First-principles data

[r²SCAN] Ga₃AlP₄ [Pm, #6]: cell volume per atom = 20.3 Å³ per atom